DFT results

* cubic YOF (space group F-43m, cubic), element: F: PBEsol (remark: with PBEsol standing in) site-averaged ¹⁹F isotropic magnetic shielding 177 ppm
* tetragonal BaXeF<sub>8</sub> (space group P422, tetragonal), element: F: r²SCAN-L site-averaged ¹⁹F isotropic magnetic shielding -65 ppm, range of ¹⁹F NMR shieldings across sites 0 ppm
* BaNiF6 (space group R-3m), element: F: PBEsol site-averaged ¹⁹F isotropic magnetic shielding 419 ppm, range of ¹⁹F NMR shieldings across sites 0 ppm